DFT results

r2SCAN predicts that Ba6Ag2Zn in No. 71 has a mean atomic volume of 43.8 Å^3/atom. r2SCAN gives BaAg12 in No. 139 a product of resistivity and electron mean free path along the least favourable axis of 19.4 ×10⁻¹⁶ Ω m². r2SCAN gives ordered NiSn0.5Ge0.5 in No. 187 a Ni 3d partial density of states at the Fermi level per eV per Ni atom of 0.49, a Sn 5s partial density of states at the Fermi level per eV per Sn atom of 0.053, a Sn 5p partial density of states at the Fermi level per eV per Sn atom of 0.32, a Ge 4s partial density of states at the Fermi level per eV per Ge atom of 0.049 and a Ge 4p partial density of states at the Fermi level per eV per Ge atom of 0.41. r²SCAN+rVV10 predicts that Rb4K2BiSb in No. 187 has a mean Bader effective charge QB of Rb of 0.67 e, a mean Bader effective charge QB of K of 0.69 e, a mean Bader effective charge QB of Bi of -2.01 e and a mean Bader effective charge QB of Sb of -2.05 e. r2SCAN predicts that Au5Ga2Ge2 in No. 12 has a number of electrons in occupied 4s states per Ge atom of 1.7, an occupied Ge 4s band center relative to the Fermi level of -8.46 eV, a number of electrons in occupied 4p states per Ge atom of 2.7 and an occupied Ge 4p band center relative to the Fermi level of -3.72 eV. r2SCAN gives ordered Hf0.25Zr0.5Ti0.25 in No. 119 an unsigned quadrupole coupling constant (QCC) of Ti of 3.74 MHz and a maximum titanium nuclear quadrupole resonance (NQR) frequency of 0.801 MHz. r²SCAN+U+rVV10 predicts that K6V3Cl14 in No. 143 has a spacing between the uppermost valence band and the next one of like spin of 0.00 eV and an energy separation between the spin-up and spin-down valence-band maxima of 2.03 eV. r2SCAN gives ScTi5Rh6 in No. 65 a formation energy per atom of -0.83 eV/atom.